First-principles data

## Zn2BC2 (I4/mmm)
HSE12 results
single-crystal elastic constant C33: 428.4 GPa
single-crystal elastic constant C44: 36.54 GPa
Poisson's ratio (Hill): 0.404
longitudinal wave speed cL in a polycrystal: 5.799 km/s
polycrystalline shear wave velocity: 2.324 km/s
θD^el: 355.9 K